Relaxed structures from a DFT study of the reaction O2* → 2 O* on Si-terminated tetragonal WSi2(112) precovered with 12.9 O per nm²

They can include metastable forms and reference structures, such as a clean host or a free molecule. Learned potentials proposed many of the starting structures, and made any amorphous part.

A slab (O16Si60W24), relaxed in rev-vdW-DF2 with the first 48 atoms held:
100
Lattice="12.8777 0 0 -3.2607 9.6582 0 0 0 22.5" pbc="T T F"
Si 3.079 3.092 6
Si 9.518 3.092 6
Si -0.154 6.311 6
Si 6.285 6.311 6
Si 3.051 9.531 6
Si 9.49 9.531 6
Si 5.51 2.3 6.67
Si 11.949 2.3 6.67
Si 2.276 5.519 6.67
Si 8.715 5.519 6.67
Si -0.957 8.739 6.67
Si 5.482 8.739 6.67
W 1.479 1.485 7.322
W 7.918 1.485 7.322
W 4.685 4.705 7.322
W 11.124 4.705 7.322
W 1.451 7.924 7.322
W 7.89 7.924 7.322
Si 3.887 0.671 7.973
Si 10.326 0.671 7.973
Si 0.654 3.89 7.973
Si 7.093 3.89 7.973
Si 3.86 7.109 7.973
Si 10.299 7.109 7.973
Si 3.085 3.098 8.643
Si 9.524 3.098 8.643
Si -0.148 6.317 8.643
Si 6.29 6.317 8.643
Si 3.057 9.537 8.643
Si 9.496 9.537 8.643
W 5.493 2.283 9.294
W 11.932 2.283 9.294
W 2.26 5.503 9.294
W 8.699 5.503 9.294
W -0.973 8.722 9.294
W 5.465 8.722 9.294
Si 1.462 1.468 9.946
Si 7.901 1.468 9.946
Si 4.668 4.688 9.946
Si 11.107 4.688 9.946
Si 1.435 7.907 9.946
Si 7.874 7.907 9.946
Si 3.893 0.676 10.616
Si 10.332 0.676 10.616
Si 0.66 3.896 10.616
Si 7.099 3.896 10.616
Si 3.866 7.115 10.616
Si 10.304 7.115 10.616
W 3.067 3.101 11.241
W 9.511 3.106 11.187
W -0.133 6.294 11.211
W 6.28 6.326 11.232
W 3.051 9.515 11.203
W 9.499 9.525 11.24
Si 5.384 8.696 11.93
Si 11.844 2.217 11.975
Si 5.474 2.317 12.032
Si 2.205 5.418 12.087
Si 8.685 5.567 12.063
Si -0.982 8.741 12.057
Si 1.614 1.469 12.507
Si 7.972 1.551 12.529
Si 4.796 4.718 12.539
Si 1.581 7.911 12.506
Si 11.223 4.737 12.557
Si 8.054 8.001 12.655
W 3.987 0.622 13.191
W 10.2 0.68 13.152
W 7.165 3.889 13.166
W 10.414 7.091 13.204
W 0.553 3.782 13.281
W 3.895 7.036 13.286
Si 5.836 8.517 14.289
O 5.913 0.665 14.519
O -0.527 6.999 14.515
O 9.076 3.815 14.563
O -0.081 2.643 14.737
Si 2.655 8.672 14.686
Si 6.954 5.67 14.818
O 3.239 6.019 14.93
Si 11.674 1.426 15.047
Si 3.72 2.321 14.969
Si 6.48 2.252 14.98
Si 9.668 5.394 14.967
O 5.935 6.981 15.004
Si 0.043 8.576 14.994
Si 9.284 2.174 15.056
Si 2.046 4.943 15.072
Si -0.407 5.404 15.104
Si -2.667 8.711 15.128
O 2.641 3.441 15.452
O 12.521 0.195 15.786
O 5.089 2.64 15.843
O 8.27 5.925 15.784
O 1.485 8.315 15.821
O 7.832 1.915 15.879
O 11.03 5.138 15.899
O -1.255 8.933 15.973
O 10.561 2.086 16.123
O 0.878 5.39 16.17
